Calculated properties

Crystal & Symmetry & Theory & Result \\
\hline
BaGeP$_2$ & I-42d, No. 122 & r²SCAN+rVV10 & electron density of states mass 0.94 m_e; effective density of conduction states at 300 K 2.3e+19 per cm³; distance to the next conduction band 0.66 eV; hole mass 0.44 m_e; hole density of states mass 0.46 m_e; effective density of valence states at 300 K 7.7e+18 per cm³ \\
La$_5$P$_4$F & I4, No. 79 & r²SCAN+rVV10 & formation energy -2.0 eV/atom \\
W$_3$O$_6$(P$_2$O$_7$) & P2$_1$/m, No. 11 & r²SCAN+U & nearest neighbours (P–O) 1.50 Å; nearest neighbours (W–O) 1.77 Å \\
NiTi$_3$Sn$_2$(PO$_4$)$_6$ & R3, No. 146 & r²SCAN+U & mean Bader charge (Ni) 1.45 e; mean Bader charge (Ti) 2.50 e; mean Bader charge (Sn) 1.54 e; mean Bader charge (P) 3.90 e; mean Bader charge (O) -1.48 e \\
CaMgGe & Pnma, No. 62 & GW (G₀W₀@HSE06) & computed band gap 0.6 eV \\
Pb$_7$Bi$_4$Se$_{13}$ & C2/m, No. 12 & r²SCAN+rVV10 & electron density of states mass 0.33 m_e; effective density of conduction states at 300 K 4.8e+18 per cm³; distance to the next conduction band 0.11 eV; hole mass 0.71 m_e; hole density of states mass 0.85 m_e; effective density of valence states at 300 K 2e+19 per cm³ \\
CuAu$_2$AlTe$_4$ & I-42m, No. 121 & r²SCAN+rVV10 & volume 28 Å³/atom \\
Ru$_2$Sb$_2$O$_7$ & Fd-3m, No. 227 & r²SCAN & field gradient Vzz (Ru) -2.53 ×10²¹ V/m²; field gradient's asymmetry (Ru) 0.00; quadrupole coupling size (Ru) 28.1 MHz; highest NQR line (Ru) 8.43 MHz; field gradient Vzz (Sb) 6.42 ×10²¹ V/m²; field gradient's asymmetry (Sb) 0.00 \\
K5AgCl6 & C2/m & r²SCAN+rVV10 & field gradient Vzz (Ag) -1.25 ×10²¹ V/m²; field gradient's asymmetry (Ag) 0.13 \\
Zn2MnNpO6 & R-3 & HSE06 & sizes of the largest moments within atomic spheres (Mn) 4.14 μB; sizes of the largest moments within atomic spheres (Np) 1.32 μB \\
Co$_2$Nb$_4$MoSe$_{12}$ & C2/m, No. 12 & r²SCAN+rVV10 & net magnetic moment 0.0 μB/atom \\
Co5Ru & Amm2 & r²SCAN & electrons per atom (filled shells, Co 3d) 7.7; band centre from the Fermi level (filled shells, Co 3d) -2.65 eV; electrons per atom (filled shells, Ru 4d) 7.4; band centre from the Fermi level (filled shells, Ru 4d) -3.16 eV \\
C$_{16}$H$_{20}$O & P2$_1$, No. 4 & r²SCAN+rVV10 & mean Bader charge (C) 0.01 e; mean Bader charge (H) 0.05 e; mean Bader charge (O) -1.19 e \\
MnNi$_2$Zn & Fm-3m, No. 225 & r²SCAN with spin–orbit coupling & spin magnetisation 1.23 T \\
SrVSbO$_6$ & P-31c, No. 163 & r²SCAN & electron mass (in the ab plane) 0.94 m_e; electron mass (along c) 13 m_e \\
V$_2$CoNi & P4/mmm, No. 123 & r²SCAN & quadrupole coupling size (Co) 2.23 MHz; highest NQR line (Co) 0.478 MHz; field gradient Vzz (Ni) -0.43 ×10²¹ V/m²; field gradient's asymmetry (Ni) 0.00; quadrupole coupling size (Ni) 1.68 MHz; highest NQR line (Ni) 0.840 MHz \\
CsCuCdS$_2$ & Cmme, No. 67 & r²SCAN+rVV10 & quadrupole coupling size (Cu) 59.9 MHz; highest NQR line (Cu) 30.4 MHz; field gradient Vzz (Cd) 2.72 ×10²¹ V/m²; field gradient's asymmetry (Cd) 0.30; field gradient Vzz (S) 1.87 ×10²¹ V/m²; field gradient's asymmetry (S) 0.41 \\
AcH$_2$At & P-3m1, No. 164 & r²SCAN+rVV10 shifted to the HSE06 gap & refractive index at 589 nm (across c) 2.38; refractive index at 589 nm (along c) 2.40 \\
CaMnGe$_2$O$_6$ & C2/c, No. 15 & r²SCAN+U & formation energy -2.3 eV/atom \\
KRhTe$_2$ & P-3m1, No. 164 & r²SCAN+rVV10 & electron mass (in the ab plane) 0.27 m_e; electron mass (along c) 0.48 m_e \\
SrPo(BO$_3$)$_2$ & R-3, No. 148 & r²SCAN shifted to the HSE06 gap with spin–orbit coupling & refractive index at long wavelengths 1.96; electronic permittivity 3.86; refractive index at 589 nm 2.03; birefringence at long wavelengths 0.112; birefringence at 589 nm 0.134; Abbe number 18 \\
Nb$_2$S & P4/nmm, No. 129 & r²SCAN+rVV10 & interband ε2 (3 eV) 13; interband ε2 (5 eV) 12 \\
YNiAl$_3$ & Pnma, No. 62 & r²SCAN & field gradient Vzz (Y) 4.68 ×10²¹ V/m²; field gradient's asymmetry (Y) 0.85; field gradient Vzz (Ni) 2.36 ×10²¹ V/m²; field gradient's asymmetry (Ni) 0.04; quadrupole coupling size (Ni) 9.25 MHz; highest NQR line (Ni) 4.63 MHz \\
TiVFe$_2$ & Fm-3m, No. 225 & r²SCAN & electrons per atom (filled shells, Ti 3d) 3.0; band centre from the Fermi level (filled shells, Ti 3d) -2.16 eV; electrons per atom (filled shells, V 3d) 3.9; band centre from the Fermi level (filled shells, V 3d) -2.35 eV; electrons per atom (filled shells, Fe 3d) 6.8; band centre from the Fermi level (filled shells, Fe 3d) -2.64 eV \\